DFT results

Q: What does r²SCAN+rVV10 give for [AlMe2(OiPr)]2 adsorbed on hydroxylated α-Al2O3(0001), with 15.3 bridging OH per nm² (coverage 0.73 × 10¹⁴ cm⁻², molecular state)?
A: The closest nonbonded contact between adsorbate H and surface O is 2.37 Å and the largest Δd(Al-O) on adsorption is 0.011 Å.

Task: estimate the r²SCAN+rVV10 result for HfCp2Me2 adsorbed on amorphous SiO2 with 4.1 Si-CH3 per nm² (coverage 0.69 × 10¹⁴ cm⁻², molecular state) (remark: one small patch, and a learned potential made the glass).
Answer: closest nonbonded contact between adsorbate H and surface O 2.36 Å